According to r²SCAN, the (103) surface of CuAl3PN5 (space group P-421m) has a VBM depth below vacuum of 4.40 eV.

At the r2SCAN+rVV10 level, the KNbTe2 (010) surface (space group Cm) shows a VBM depth below vacuum of 3.56 eV.

According to r²SCAN, the aeschynite-type CaTa2O6 (201) surface has a VBM depth below vacuum of 6.25 eV.

At the r2SCAN+rVV10 level, the LiMg2CdAlS5 (101) surface (space group C2) shows a VBM depth below vacuum of 6.52 eV.

At the r²SCAN level, the (10-14) surface of RbTbS2 (space group R-3m) (remark: 4f levels left out) shows a VBM depth below vacuum of 4.74 eV.

According to r2SCAN+rVV10, the Ba3AlBi3 (001) surface (space group Cmce) has a VBM depth below vacuum of 3.29 eV.

According to r²SCAN, the (0001) surface of Ca6HgSn2Te9 (space group P-31m) has a VBM depth below vacuum of 5.06 eV.

According to r²SCAN, the Na2Li2ZnTeO6 (001) surface (space group Fddd) has a VBM depth below vacuum of 4.40 eV.